Calculated properties

YOF (yttrium oxyfluoride) (P2_1/c), fluorine antisite on the oxygen site, under the most favorable growth conditions for the defect | r2SCAN with HSE06 band edges | formation energy for E_F in the middle of the band gap: -1.24 eV